DFT results

We ran ωB97M-V/SMD//B3LYP-D4 with no outer waters on aqueous [Cu(CH2N5)2(H2O)3] (square pyramidal, doublet, ligand bound by 2 ring N; ligand, in any protonation state: 5-aminotetrazolate) and found that its lowest Wiberg bond order from Cu to the ligand's ring N is 0.26, its highest Wiberg bond order from Cu to the ligand's ring N is 0.27, its lowest Cu–OH2 Wiberg bond index is 0.07 and its largest Cu–water Wiberg bond order is 0.16.